[PBEsol] SnCdSTe (space group Cm), at p = 1.5 GPa: largest S–ligand distance in the first coordination shell = 2.921 angstrom, relative volume variation = -2.492 %
[r2SCAN+D3(BJ)] C6H9N3S2 (space group P2_1), -2.4% (001) biaxial strain: largest S–ligand distance in the first coordination shell = 1.674 angstrom, ε_zz (z normal to the (001) plane) = 0.214 %
[PBEsol] Ge5SnS5Se (space group P3m1), at p = 6 GPa (remark: doubtful): largest S–ligand distance in the first coordination shell = 2.770 angstrom
[HSE06] Mg2Zn3S5 (space group Imm2), -1% uniaxial strain along [010]: largest S–ligand distance in the first coordination shell = 2.440 angstrom, avg. transverse strain ε_T = 0.318 %
[HSE06] LaPS (space group Pnma), +1.5% uniaxial strain along [100]: largest S–ligand distance in the first coordination shell = 3.036 angstrom, avg. transverse strain ε_T = -0.291 %
[HSE06+D3] C4Br4S3 (space group P-1): largest S–ligand distance in the first coordination shell = 1.727 angstrom
[HSE06+D3] niobium trisulfide-I, +0.8% (001) biaxial strain: largest S–ligand distance in the first coordination shell = 2.663 angstrom, ε_zz (z normal to the (001) plane) = -0.483 %
[r2SCAN+D3(BJ)] C4N5S3 (space group P-1), +1% (100) biaxial strain: largest S–ligand distance in the first coordination shell = 1.726 angstrom, ε_zz (z normal to the (100) plane) = -0.867 %
[r2SCAN+D3(BJ)] MoNb2TaS8 (space group Pmm2), at p = 1 GPa: largest S–ligand distance in the first coordination shell = 2.472 angstrom, relative volume variation = -2.034 %
[rev-vdW-DF2] TlSeS (space group P2_1/c), at p = 6 GPa: largest S–ligand distance in the first coordination shell = 2.571 angstrom
[HSE06] Pb7S5Se2 (space group C2/m), +1.5% (001) biaxial strain: largest S–ligand distance in the first coordination shell = 3.047 angstrom, ε_zz (z normal to the (001) plane) = -1.248 %
[r2SCAN+rVV10] ordered Tl2S0.5Se0.5 (space group C2/m), -2.4% (010) biaxial strain: largest S–ligand distance in the first coordination shell = 2.955 angstrom
[r2SCAN+rVV10] C12H4I4Se2S4 (space group P-1): largest S–ligand distance in the first coordination shell = 1.722 angstrom
[r2SCAN] Zr3In2S6 (space group C2/m), -1.5% biaxial strain in the (010) plane: largest S–ligand distance in the first coordination shell = 2.603 angstrom, ε_zz (z normal to the (010) plane) = 0.609 %
[HSE06+D3] AsS2 (space group C2/m), +1% [010] uniaxial strain: largest S–ligand distance in the first coordination shell = 2.216 angstrom, avg. transverse strain ε_T = -0.246 %
[HSE06+D3] C4H8N2S2 (space group C2/c), at p = 4 GPa: largest S–ligand distance in the first coordination shell = 1.831 angstrom, relative volume variation = -17.37 %